r2SCAN meta-GGA gives SrLaPd₅Ge₂ (P4/mmm) (remark: metallic, and in good metals electrons carry most of the heat) a Pugh's ratio B/G of 4.10, a longitudinal sound velocity of 3.79 km/s, a transverse sound velocity of 1.63 km/s, a Debye sound velocity v_D of 1.84 km/s, a Debye temperature of 204 K and a minimum lattice contribution to the thermal conductivity of 0.54 W/mK. r2SCAN meta-GGA predicts that TiTa3C2As2 (P3m1) (remark: metallic, and in good metals electrons carry most of the heat) has a Pugh's ratio B/G of 1.54, a longitudinal sound velocity of 5.99 km/s, a transverse sound velocity of 3.53 km/s, a Debye sound velocity v_D of 3.91 km/s, a Debye temperature of 484 K and a minimum lattice contribution to the thermal conductivity of 1.3 W/mK. r2SCAN meta-GGA gives Y₆Zn₅Ga (Cmmm) (remark: metallic, and in good metals electrons carry most of the heat) a Pugh's ratio B/G of 1.66, a longitudinal sound velocity of 4.61 km/s, a transverse sound velocity of 2.66 km/s, a Debye sound velocity v_D of 2.96 km/s, a Debye temperature of 311 K and a minimum lattice contribution to the thermal conductivity of 0.69 W/mK. r²SCAN+rVV10 gives Ca₃N (P6₃/mcm) (remark: metallic, and in good metals electrons carry most of the heat) a Pugh's ratio B/G of 1.93, a longitudinal sound velocity of 4.93 km/s, a transverse sound velocity of 2.73 km/s, a Debye sound velocity v_D of 3.04 km/s, a Debye temperature of 294 K and a minimum lattice contribution to the thermal conductivity of 0.61 W/mK. r2SCAN meta-GGA gives LaSi5 (C2/m) (remark: metallic, and in good metals electrons carry most of the heat) a Pugh's ratio B/G of 1.69, a longitudinal sound velocity of 5.42 km/s, a transverse sound velocity of 3.12 km/s, a Debye sound velocity v_D of 3.46 km/s, a Debye temperature of 374 K and a minimum lattice contribution to the thermal conductivity of 0.85 W/mK. r²SCAN+rVV10 gives Zr₂TaTe₆ (C2/m) (remark: metallic, and in good metals electrons carry most of the heat) a Pugh's ratio B/G of 1.39, a longitudinal sound velocity of 2.89 km/s, a transverse sound velocity of 1.75 km/s, a Debye sound velocity v_D of 1.93 km/s, a Debye temperature of 186 K and a minimum lattice contribution to the thermal conductivity of 0.37 W/mK. r2SCAN meta-GGA predicts that Y₂MgNi₄Ge₃ (P4̄m2) (remark: metallic, and in good metals electrons carry most of the heat) has a Pugh's ratio B/G of 2.59, a longitudinal sound velocity of 5.20 km/s, a transverse sound velocity of 2.63 km/s, a Debye sound velocity v_D of 2.95 km/s, a Debye temperature of 347 K and a minimum lattice contribution to the thermal conductivity of 0.91 W/mK. r2SCAN meta-GGA gives Ca₂AuSn (P4/mmm) (remark: metallic, and in good metals electrons carry most of the heat) a Pugh's ratio B/G of 1.87, a longitudinal sound velocity of 3.63 km/s, a transverse sound velocity of 2.03 km/s, a Debye sound velocity v_D of 2.26 km/s, a Debye temperature of 228 K and a minimum lattice contribution to the thermal conductivity of 0.49 W/mK. r2SCAN meta-GGA predicts that NiPd₃As₈ (R3̄) (remark: metallic, and in good metals electrons carry most of the heat) has a Pugh's ratio B/G of 1.90, a longitudinal sound velocity of 5.23 km/s, a transverse sound velocity of 2.91 km/s, a Debye sound velocity v_D of 3.24 km/s, a Debye temperature of 370 K and a minimum lattice contribution to the thermal conductivity of 0.91 W/mK. r2SCAN meta-GGA predicts that LaF₃ (P3̄c1) has a Pugh's ratio B/G of 2.55, a longitudinal sound velocity of 5.38 km/s, a transverse sound velocity of 2.73 km/s, a Debye sound velocity v_D of 3.06 km/s, a Debye temperature of 381 K and a minimum lattice contribution to the thermal conductivity of 1.1 W/mK. Experiment gives it a Debye temperature of 392 K (hexagonal). r2SCAN meta-GGA predicts that antiperovskite MgCo₃C (remark: metallic, and in good metals electrons carry most of the heat) has a Pugh's ratio B/G of 1.70, a longitudinal sound velocity of 7.01 km/s, a transverse sound velocity of 4.03 km/s, a Debye sound velocity v_D of 4.47 km/s, a Debye temperature of 604 K and a minimum lattice contribution to the thermal conductivity of 1.7 W/mK. r2SCAN meta-GGA predicts that YRh2In (Fm-3m) (remark: metallic, and in good metals electrons carry most of the heat) has a Pugh's ratio B/G of 2.40, a longitudinal sound velocity of 4.83 km/s, a transverse sound velocity of 2.50 km/s, a Debye sound velocity v_D of 2.80 km/s, a Debye temperature of 318 K and a minimum lattice contribution to the thermal conductivity of 0.80 W/mK.